RbK5As2 (P3m1) by MACE-MPA-0 (machine-learned potential) (remark: without LO-TO splitting) → top optical phonon 136 cm⁻¹